DFT results

formula  space group  case  functional  remark  result
surface-bound SiCl2 on (210)-oriented TiSi (silicon termination, axial lengths b < c < a)  -  -  rev-vdW-DF2  -  change in zero-point vibrational energy (ZPVE) upon adsorption 0.03 eV; net Bader charge of the adsorbate -0.65 e; ΔΦ_ads at an area of 0.97 nm² per adsorbate 0.10 eV; maximum harmonic vibrational wavenumber of the adsorbate 389 cm⁻¹
(101) face of alpha-cristobalite SiO2 with 2.4 O-bound trimethylsilyl groups and 2.4 OH groups per square nanometre  -  surface O atom (bonded to H and Si, and to Zr of the adsorbate; 3.4 Å below the adsorbate-free surface's top heavy atom) beside intact adsorbed ZrCl4, coverage 0.61 per nm²  PBEsol ΔSCF on r²SCAN+rVV10 geometries  its lab check passed, but had no case like this; one of several forms of this termination  O 1s core-level binding energy (CLBE, from the surface's pre-adsorption vacuum level, aligned to one measured peak) 538.67 eV; O 1s BE shift from the substrate signal 1.44 eV
polar orthorhombic (Pca21) ZrO2 with Y on 12.5% of the cation sites, Ce on 6.25% of the cation sites and compensating vacancies on 3.12% of the O sites  -  stress-free, one quasi-random Zr26Y4Ce2O62 cell  DFT-r2SCAN  not checked against measurements; the polar phase is strongly distorted  mean optical dielectric constant 4.99
cleavage of the Si-Cl bond in SiH3-Cl by aqueous F⁻  -  3 further explicit waters, etchant at 1 mol/L, associative path  ωB97M-V/C-PCM//B3LYP-D4  this method missed its lab check; the change with temperature is unreliable; rough, as its top isn't a saddle  log10 k (Eyring, per bond, k in s⁻¹, 80 °C, 1 M etchant) 7.0
cubic tantalum carbide  #225  neutral vacant C site, rich limits set by the pure elements or spontaneous vacancies, ignoring other compounds  PBEsol on r²SCAN geometries  not checked against measurements  energy of formation at Ta-rich chemical potentials 0.00 eV; energy of formation at C-rich chemical potentials 0.43 eV
gas-phase dissociative electron attachment e⁻ + MeNHNH2 → NH2NHCH2 + H⁻  -  parent molecule: methylhydrazine  PBE0-D3(BJ)//ωB97X-D3(BJ)  not checked against measurements  minimum energy thermochemically required for the reaction at 0 K 3.16 eV
amorphous In-Ga-Zn-O (In:Ga:Zn = 3:1:2)  -  O atom (bonded to 1 In, 1 Ga and 2 Zn; 3.79 Å from the defect) at an O vacancy holding one H (charge -1; as H on metal; the missing O was bonded to 2 In, 1 Ga and 1 Zn; nearest metals Zn at 1.9 Å, Ga at 2.0 Å, In at 2.1 Å, In at 2.4 Å and Ga at 3.4 Å)  DFT-r2SCAN  such values missed their lab check; a learned potential made the glass; it may ionize in a larger cell; metals trap two of the electrons, and in HSE06 such forms are almost never as stable as charge +1  ¹⁷O quadrupole coupling C_Q (eQV_zz/h) 2.38 MHz; quadrupolar asymmetry parameter ηQ 0.34
amorphous In-Zn-O with In:Zn = 2:1  -  O atom (bonded to 2 In and 2 Zn; 3.09 Å from the defect) at interstitial H (charge +1; as a hydroxyl; nearest metals In at 2.6 Å, In at 2.6 Å, Zn at 2.7 Å, Zn at 2.8 Å and Zn at 3.0 Å)  LAK on r²SCAN geometries  such values missed their lab check; a learned potential made the glass; includes a lasting rearrangement of the glass  ¹⁷O quadrupole coupling C_Q (eQV_zz/h) 2.49 MHz
amorphous InGaZnO4 with 6.9 OH per nm²  -  surface O atom (bonded to 2 Zn, and to Al of the adsorbate; 0.1 Å below the adsorbate-free surface's top heavy atom) beside the adsorbed product of the step O-AlMeCl* + H2O → O-AlCl(OH)* + CH4 (earlier: AlMe2Cl monomer binds at O-H and loses Me as CH4), coverage 0.86 per nm²  PBEsol ΔSCF on r²SCAN+rVV10 geometries  its lab check passed, but had no case like this; one small patch, and a learned potential made the glass; the surface is metastable, as it has a lower form; the product may have lower forms  O 1s core-level binding energy (CLBE, from the surface's pre-adsorption vacuum level, aligned to one measured peak) 535.16 eV; O 1s BE shift from the substrate signal 0.52 eV
single Ir atom inserted into an organosilicate glass network (SiCOH) with a 2:3 ratio of methyl groups to Si atoms  -  charge +1, Fermi level at mid-gap, mean over cells' lowest sites  DD-PBE0 on r²SCAN geometries  not checked against measurements; the glass is a bond-switching model  E_sol (ref. free Ir atom) -1.98 eV
Si–O bond cleavage in Si(OH)3-OGe(OH)3 (a cluster model of SiGe oxide) by H3PO4 in aqueous solution  -  3 further explicit waters, etchant at 1 mol/L, associative path  LC-ωPBE-D3(BJ)/SMD//B3LYP-D4  this method missed its lab check  relative Gibbs energy of the pre-reactive complex (25 °C, separated reactants as zero) 14.8 kJ/mol; G(TS1) − G(separated reactants) for Si–O formation at 25 °C 63.8 kJ/mol; G(adduct intermediate) − G(separated reactants) at 25 °C 45.0 kJ/mol; ΔG(separated reactants → TS2) for Si–O bond cleavage with transfer of hydrogen at 25 °C 56.3 kJ/mol; ΔGPC relative to isolated reactants (T = 25 °C) 17.1 kJ/mol
amorphous In-Ga-Zn-O (In:Ga:Zn = 4:2:3)  -  Ga atom (bonded to 4 O; 3.57 Å from the defect) at an O vacancy (charge +2; the missing O was bonded to 1 Ga and 2 Zn; nearest metals Zn at 2.0 Å, Ga at 2.1 Å, Zn at 2.3 Å, In at 3.5 Å and Ga at 3.6 Å)  DFT-r2SCAN  not checked against measurements; a learned potential made the glass; without the cell's charged background, about 0.2 eV higher per unit of positive charge; with the core hole its sign may differ  initial-state Ga 1s core-level binding energy shift relative to the Ga average in the defect-free film -0.10 eV; Ga 1s binding energy shift in the initial-state approximation, relative to the same atom without the defect 0.52 eV
As substituting for one Al atom at a depth of 2.1 Å in Al/Ru-terminated RuAl(110)  -  -  rev-vdW-DF2  -  height of As relative to the top atomic plane of the clean surface -2.13 Å; deviation of the arsenic atom from the regular lattice position 0.01 Å; As–Ru NN distance 2.51 Å; As–Al NN distance 3.04 Å; Bader charge on As 0.05 e; maximal displacement magnitude among host atoms 0.10 Å
SrPtIn2  Cmcm  r2SCAN structure, axes a < c < b  LAK + Boltzmann transport with a constant relaxation time  the same calculation in r2SCAN missed its lab check on Hall coefficients for a constant mean free path  ordinary RH at 295 K (H ∥ a, low-field limit, negative if electron-like) -4.78 ×10⁻¹⁰ m³/C; ordinary Hall coefficient for B ∥ b and ωcτ ≪ 1 at 295 K (RH < 0 for electrons) 2.52 ×10⁻¹⁰ m³/C; ordinary weak-field Hall coefficient at 295 K with the field along the c axis (negative for electron-like carriers) -0.380 ×10⁻¹⁰ m³/C; directionally averaged low-field Hall coefficient R0 at T = 295 K -0.882 ×10⁻¹⁰ m³/C
the reaction Mo(CH3NCH2)(N(CH3)2)3* → Mo(N(CH3)2)3* + CH3NCH2* on Mo(111)  -  -  harmonic transition-state theory on r²SCAN+rVV10//rev-vdW-DF2  the same calculation in rev-vdW-DF2 missed its lab check on barriers  log10(k1/s⁻¹), forward step, T = 200 °C 12.1; log10(k1/s⁻¹), forward step, T = 300 °C 12.3; log10(k1/s⁻¹), forward step, T = 400 °C 12.4; log10 of the reverse rate coefficient in s⁻¹ per surface site at 300 °C, for unit coverages of the reacting species -9.7
polar orthorhombic (Pca21) HfO2 with Cd on 9.38% of the cation sites and compensating vacancies on 4.69% of the O sites  -  stress-free, one quasi-random Hf29Cd3O61 cell, single domain, axis 1 the long one and 3 along the polarization as counted from fluorite  DFT-PBEsol  not checked against measurements  piezoelectric constant e33 -1.00 C/m2; piezoelectric constant e31 -0.55 C/m2; piezoelectric constant e32 -1.14 C/m2; piezoelectric constant e15 0.23 C/m2; piezoelectric constant e24 0.61 C/m2
a free-standing (001) film of 6 cation layers cut from monoclinic (P21/c) Hf0.5Zr0.5O2  -  Hf and Zr in alternate planes, with 1 H2O taken up on each face per 27 Å² cell  r²SCAN+rVV10  not checked against measurements; sensitive to the arrangement of H  effective coordination number (ECoN) of cation layer 1 from the higher-vacuum-level surface 6.2; effective coordination number (ECoN) of cation layer 2 from the higher-vacuum-level surface 6.6; effective coordination number (ECoN) of cation layer 3 from the higher-vacuum-level surface 6.7; effective coordination number (ECoN) of cation layer 4 from the higher-vacuum-level surface 6.7; effective coordination number (ECoN) of cation layer 5 from the higher-vacuum-level surface 6.6; effective coordination number (ECoN) of cation layer 6 from the higher-vacuum-level surface 6.2
O atom in an interstitial site of the asymmetric 64° (8 -9 1 12)/(3 2 -5 -18) GB in hcp Ru  -  site ranked 134 of 159 from the most stable by a learned potential, 0.8 solute atoms per nm²  PBEsol + Landauer transport  the same calculation in r2SCAN missed its lab check on pure metals' clean boundaries  solute-induced increase in specific grain boundary resistance 0.068 fΩ m²; Sharvin-corrected specific resistance 0.759 fΩ m²; average electron reflection coefficient, incident from the (8 -9 1 12) grain 55.7 %; average electron reflection coefficient, incident from the (3 2 -5 -18) grain 57.5 %; ballistic Landauer conductance per unit area 0.7454 ×10¹⁵ S/m²
amorphous In-Ga-O with In:Ga = 1:1  -  O atom (bonded to 3 In and 1 Ga; 3.72 Å from the defect) at interstitial H (charge +1; as a hydroxyl; nearest metals Ga at 2.4 Å, Ga at 2.5 Å, In at 2.5 Å, In at 2.6 Å and Ga at 3.1 Å)  LAK on r²SCAN geometries  such values missed their lab check; a learned potential made the glass  ¹⁷O quadrupole coupling C_Q (eQV_zz/h) -1.58 MHz
N2O adsorbed on bare β-Si3N4(0001)  -  coverage 0.67 per nm², intact  r²SCAN+rVV10  not checked against measurements; the surface is metastable, as it has a lower form  adsorption energy E_ads (negative = exothermic) -2.60 eV
(-111) facet of monoclinic HfO2 hydroxylated to 2.3 terminal and 2.3 bridging OH sites per nm²  -  band of the bend of CH bonded to two C (mixed with the C-C stretch of CH bonded to two C; skeletal bend at C bonded to two C and N; the 2nd highest in wavenumber of 9 such; one mode per cell) at the reacting site after the step OH* + aniline → NHPh* + H2O, 1.3 nm² cell  r²SCAN+rVV10  not checked against measurements; the product may have lower forms  IIR per cell (E ⊥ surface) 1.2 km/mol
the reaction NH2NH* → NH2* + NH* on Rh(111)  -  -  harmonic transition-state theory on optB88-vdW//rev-vdW-DF2  the same calculation in rev-vdW-DF2 missed its lab check on barriers  log10(k1/s⁻¹), forward step, T = 200 °C 7.4; log10(k1/s⁻¹), forward step, T = 300 °C 8.5; log10(k1/s⁻¹), forward step, T = 400 °C 9.3; log10 of the reverse rate coefficient in s⁻¹ per surface site at 300 °C, for unit coverages of the reacting species -2.9
the gas-phase dissociative electron attachment e⁻ + MnH(CO)5 → MnH(CO)4⁻ + CO  -  -  r²SCAN-D4//ωB97X-D3(BJ)  not checked against measurements  minimum energy thermochemically required for the reaction at 0 K -0.47 eV
Ir(acac)(CO)2 adsorbed on Al/Ir-terminated IrAl(110)  -  acac: acetylacetonate  RPBE//rev-vdW-DF2  the same calculation in rev-vdW-DF2 missed its lab check  E_ads (negative if bound) -0.92 eV; formation energy taking Ir(s), CH4(g), H2O(g) and H2(g) as the reference states 9.46 eV